Calculated properties

When Na2YScSeS3 (space group Pm) is calculated with DFT-HSE06, the enthalpy of formation is -1.97 eV per atom.